DFT results

1. monoclinic Sr2GaSbP in P2_1/m, No. 11: mBEEF density of states within about 0.2 eV of the Fermi level 0.384 states/eV per atom
2. cubic zirconium rhodium arsenide (ZrRhAs) in F-43m, No. 216: HLE17 hole mass (harmonic mean over directions) 0.345 m_e
3. monoclinic Mg2Pb2S3Se in Pm, No. 6, Cl substitutional on S (ClS) (site 3 of 3), substituted fraction x = 1/12: DFT-HSE06 theoretical widest gap near the Fermi level 1.104 eV, theoretical gap between filled and empty levels 0.000 eV
4. rhombohedral Ti8C4N3O in R-3m, No. 166, Cl substitutional on C (ClC) (site 1 of 2), substituted fraction x = 1/8: PBEsol+DMFT largest lasting moment of a d shell in the paramagnet 0.088 μB, largest instantaneous moment of a d shell 1.515 μB
5. hexagonal intermetallic Sr6ZnBi2 in P-62m, No. 189: DFT-PBEsol lowest optical phonon at the zone centre (negative if imaginary) 46.27 cm⁻¹
6. cubic intermetallic PuRu(110) surface in Pm-3m, No. 221, 11.7 Å thick layer: DFT-r2SCAN (remark: doubtful) work function 3.08 eV
7. tetragonal intermetallic FePtNi2 in I4/mmm, No. 139, neutral missing Pt atom (VPt), supercell of 32 atoms: SOGGA density of states within about 0.4 eV of the Fermi level 0.982 states/eV per atom, spin polarisation near the Fermi level -48.56 %, net spin moment of the cell 36.64 μB, largest spin moment on one atom 3.010 μB
8. Li3AlGa2O6 in Cm, (010) surface, 4.6 Å film: HSE12 theoretical smallest direct gap 4.497 eV